Calculated properties

BEEF-vdW, on RPBE's structures gives the (100) surface of monoclinic TaPt$_{3}$ (No. 11) (slab: large) a C adsorption energy (BEEF-vdW) of 2.63 eV, an O adsorption energy (BEEF-vdW) of -0.79 eV and a carbon adsorption energy minus oxygen adsorption energy with the BEEF-vdW functional of 3.42 eV.
BEEF-vdW, on RPBE's structures gives the (311) surface of ThCu4Ag (F-43m) a C adsorption energy (BEEF-vdW) of 2.31 eV.
BEEF-vdW, on RPBE's structures predicts that the (0001) surface of trigonal Ni$_{6}$Ag$_{3}$Zn$_{2}$In$_{13}$ (No. 156) (slab: large) (remark: relaxed again to a volume 8% larger than its try's) has a C adsorption energy (BEEF-vdW) of 4.11 eV, a ΔE_CH$_{3}$* (BEEF-vdW) of 0.83 eV and a BEEF-vdW adsorption energy of C relative to that of CH$_{3}$ of 3.28 eV.
BEEF-vdW, on RPBE's structures predicts that the (10$\bar{1}$1) surface of rhombohedral LiIrPd$_{3}$Zn$_{3}$ (No. 166) has a C adsorption energy (BEEF-vdW) of 2.33 eV.